Calculated properties

According to LDA, Ti₂Ru₃Sb₂ in R3m (remark: doubtful: it includes the strain energy of another functional's geometry) has a formation energy of -0.57 eV per atom. At the PBEsol level, Sc₆Sn₂N in Fm3̄m shows a formation energy of -0.92 eV per atom. According to PBEsol, YNiMnZn in R3m has a formation energy of -0.10 eV per atom. At the rVV10 level, Nb₂CdCl₆ in C2/m shows a formation energy of -1.26 eV per atom. At the HSE06 level, BeHg₃Te₃S in R3m shows a formation energy of -0.31 eV per atom. According to AM05, BePb₂S₃ in Immm (remark: doubtful: it includes the strain energy of another functional's geometry) has a formation energy of -0.33 eV per atom. According to HSE06, Ti5MoAl2C4 in P3m1 has a formation energy of -0.85 eV per atom. According to r2SCAN, Ba₃Sc₂ZrS₇O₂ in C2/m has a formation energy of -2.36 eV per atom.